First-principles data

Ag₂TeCl₆ [R-3], sheet, 2-layer slab; MGGAC; calculated smallest direct gap 2.836 eV
Rh₂ZnIn₅ intermetallic [P4₂/m], neutral Rh vacancy defect, 32-site supercell; r2SCAN+SOC; density of states within about 0.4 eV of the Fermi level 0.275 states/eV per atom
Cs₃K₃As₂ (cesium potassium arsenide) [R-3m]; DFT-r2SCAN; volume 51.7 Å³/atom
Zr6AlN [R-3]; PET-OMAD-S (machine-learned potential); bulk modulus 107 GPa
MgZrPdCu intermetallic [F-43m], (110) surface plane, 6.8 Å thick film; DFT-HSE06; calculated band gap 0.00 eV
Ca2MgPd4Sb3 [P-4m2], neutral Pd vacancy (site 1 of 3), 30-atom cell, from the pure elements; MACE-MPA-0 (machine-learned potential); formation energy 1.11 eV
CaCo2SiP [I4mm], (100) surface, 3.8 Å film; PBEsol+DMFT; largest lasting moment of a d shell in the paramagnet 0.324 μB; largest instantaneous moment of a d shell 1.381 μB; mass enhancement of the quasiparticles 1.495
RbTlI₂ (rubidium thallium iodide) [R3m]; DFT-HSE06; formation energy -1.24 eV/atom
HfNb2Ge, (001) film, about 8 Å thick (on the ordered crystal's own axes); DFT-PBEsol; lattice constant a 3.575 Å; lattice constant b 19.62 Å; mean distance to the nearest neighbour 2.696 Å; height between the outermost atoms 6.249 Å
PtNi6Zn2 [C2/m], (100) surface, 3.8 Å film; vdW-DF; density of states within about 0.2 eV of the Fermi level 1.399 states/eV per atom; spin polarisation near the Fermi level -65.89 %; largest spin moment on one atom 0.715 μB
CoPt4Ni3Si8 [Pm]; DFT-PBEsol; density of states within about 0.4 eV of the Fermi level 0.255 states/eV per atom
PdAgTl₂Cl₆ (palladium silver thallium chloride) [Fm-3m], Sn substitutional on Tl, 1-in-8 replacement; DFT-HSE06 (remark: doubtful); substitution energy 1.03 eV